At the r²SCAN level, Ti2Mo4CoAl (10-17) [R-3m, no. 166] shows a surface formation energy of 2.6 J m⁻².
According to r2SCAN+rVV10, Nb2Se (001) [P4/ncc, no. 130] has a surface formation energy of 0.2 J m⁻².
According to r²SCAN, ZnBeAlPN4 (10-1) [P21/c, no. 14] has a surface formation energy of 1.8 J m⁻².
According to r²SCAN, TlInO2 (0001) [R-3m, no. 166] has a surface formation energy of 0.0 J m⁻².
According to r2SCAN+rVV10, Li10RhIrPd8In12 (311) [F-43m, no. 216] has a surface formation energy of 1.2 J m⁻².
At the r²SCAN level, LiSb(PO4)2 (001) [C2/m, no. 12] shows a surface formation energy of 0.3 J m⁻².
According to r²SCAN, Ni12Ge4BTe7 (0001) [R3m, no. 160] (ISPIN = 1) has a surface formation energy of 0.1 J m⁻².
According to r²SCAN, LaSCl (001) [P4/nmm, no. 129] has a surface formation energy of 0.4 J m⁻².
At the r²SCAN level, Zn19Hf20N40 (110) [Cm, no. 8] shows a surface formation energy of 1.8 J m⁻².
According to r²SCAN, Na2HfTeO6 (010) [P21/c, no. 14] has a surface formation energy of 1.5 J m⁻².
At the r2SCAN+rVV10 level, PtRuP8F24 (11-3) [C2, no. 5] (remark: perhaps lowered by a distortion) shows a surface formation energy of 0.1 J m⁻².
At the r²SCAN level, the (001) surface of Ca2Zr3O8 [C2/m] shows a surface formation energy of 1.0 J m⁻².
According to r²SCAN, Pb2ZrO4 (110) [P42/mbc, no. 135] has a surface formation energy of 0.4 J m⁻².
According to r2SCAN+rVV10, NaTeO3F (012) [P21/c, no. 14] has a surface formation energy of 0.5 J m⁻².
According to r²SCAN, the (10-11) surface of AlHf3N2 [P63/mmc] has a surface formation energy of 2.0 J m⁻².
At the r²SCAN level, Sr3La2Te2O12 (001) [P21/c, no. 14] (remark: perhaps lowered by a distortion) shows a surface formation energy of 0.9 J m⁻².
According to r²SCAN, Sc4O5 (130) [I4/m, no. 87] has a surface formation energy of 1.1 J m⁻².
At the r²SCAN level, RbWO3 (210) [Pm-3m, no. 221] shows a surface formation energy of 1.0 J m⁻².
At the GGA-PBEsol level, TiTa3Si2 (110) [Cmmm, no. 65] shows a surface formation energy of 2.7 J m⁻².
At the r²SCAN level, KMg2V4Si8O24 (001) [P2/m, no. 10] shows a surface formation energy of 0.1 J m⁻².
According to r²SCAN, the (010) surface of SrLa3Cr2Ru2O12 [Pmc21] has a surface formation energy of 1.5 J m⁻².
According to r²SCAN, Zr6CuAu2 (10-11) [P-62m, no. 189] has a surface formation energy of 1.7 J m⁻².
At the r²SCAN level, ScW2Mo (10-13) [P3m1, no. 156] shows a surface formation energy of 2.6 J m⁻².
At the r²SCAN level, ErY2CuO6 (100) [C2/m, no. 12] (remark: may be polar) shows a surface formation energy of 1.4 J m⁻².